Task: estimate the r²SCAN+rVV10 result for the reaction Sr-O + NH3 → Sr-NH2 + H-O of one molecule with one Sr-O bond in a-SrTiO<sub>3</sub> (typical Sr–O bond of 2.5 Å, with 8 O around the attacked Sr and 1 Ti plus 3 Sr on the leaving O, at angles of 94°, 106° and 114° to the bond, bare site) (remark: a learned potential made the glass).
Answer: attacked-Sr Bader charge 1.59 e and Bader charge of the leaving oxygen -1.28 e